DFT results

[rSCAN] SnZnSe2 (tin zinc selenide) (P4/mmm, #123): density of states within about 0.2 eV of the Fermi level = 0.383 states/eV per atom, mean Fermi velocity = 5.953 10⁵ m/s
[LDA (VWN)] HfZrTiN3 (P3m1): density of states within about 0.2 eV of the Fermi level = 0.350 states/eV per atom
[GGA-PBEsol] W7Mo (P-4m2), +3% uniaxial strain along [110], other dimensions held: density of states within about 0.2 eV of the Fermi level = 0.353 states/eV per atom, energy relative to the unstrained cell = 20.16 meV/atom, uniaxial stress, positive in tension = 13.22 GPa
[revPBE] TiMoAlC (titanium molybdenum aluminum carbide) (P-3m1, #164): density of states within about 0.2 eV of the Fermi level = 0.319 states/eV per atom
[WC] hexagonal diamond Sn (P63/mmc): density of states within about 0.2 eV of the Fermi level = 0.068 states/eV per atom
[WC+SOC] CsCl-type rhodium aluminide: density of states within about 0.2 eV of the Fermi level = 0.245 states/eV per atom
[WC] MnFeNi (P3m1), +5.4% shear strain between [0001] and [1-100]: density of states within about 0.2 eV of the Fermi level = 1.272 states/eV per atom, mean Fermi velocity = 2.806 10⁵ m/s
[r2SCAN meta-GGA] westerveldite (iron arsenide), (010) plane strained biaxially by -1.2% (remark: doubtful): density of states within about 0.2 eV of the Fermi level = 0.109 states/eV per atom
[WC] InGaBAs3 (P3m1, #156): density of states within about 0.2 eV of the Fermi level = 0.055 states/eV per atom
[GGA-PBE] Tl2SbBi (P4/mmm, #123), uniaxially strained by +1% along [001]: density of states within about 0.2 eV of the Fermi level = 0.508 states/eV per atom, mean Fermi velocity = 6.443 10⁵ m/s
[GGA-PBEsol] Ru-Co-Ni compound RuCoNi (P2_1/m, #11), (100) plane strained biaxially by +1%: density of states within about 0.2 eV of the Fermi level = 1.443 states/eV per atom, spin polarisation near the Fermi level = -16.63 %, largest spin moment on one atom = 1.125 μB, energy relative to the unstrained cell = 3.383 meV/atom, mean in-plane stress, positive in tension = 4.705 GPa
[DFT-LDA] ZrIr4Zn (F-43m), at 6 GPa: density of states within about 0.2 eV of the Fermi level = 0.770 states/eV per atom
[GGA-PBEsol] TiWCP (P-6m2, #187): density of states within about 0.2 eV of the Fermi level = 0.414 states/eV per atom
[rev-vdW-DF2] Pt2Se3Te (P3m1, #156), (0001) plane strained biaxially by -1.6%: density of states within about 0.2 eV of the Fermi level = 0.545 states/eV per atom, energy relative to the unstrained cell = 4.309 meV/atom, mean in-plane stress, positive in tension = -2.038 GPa
[r2SCAN+rVV10] Zr-Zn compound ZrZn3 (Pm-3m, #221): density of states within about 0.2 eV of the Fermi level = 0.612 states/eV per atom, mean Fermi velocity = 4.559 10⁵ m/s
[optB88-vdW] PtNi2Al3 (Fmm2), -2.4% uniaxial strain along [100]: density of states within about 0.2 eV of the Fermi level = 0.405 states/eV per atom